Rb₅CuSe₃ (space group P6̄2m, No. 189)
functional: revPBE+D3(BJ)
computed E_gap: 0.52 eV